Simulation summary

When Nb2WSe2S4 (space group Cm) is calculated with rVV10 (remark: doubtful: the cell and its end members may not have kept one structure), the mixing energy relative to Nb2WSe6 and Nb2WS6 in the C2/m structure is 2.772 meV atom⁻¹.